Formula	Space group	Theory	Bulk modulus [GPa]
Au2ZnGeTe4	I-42m	MACE-MPA-0 (machine-learned potential)	40
Ti3GaN	P4/mbm	PET-OMat-S (machine-learned potential)	156
CsRbLi2Se2	P4mm	SevenNet-l3i5 (machine-learned potential)	19
ZnC2N2S2	C2/m	LDA	28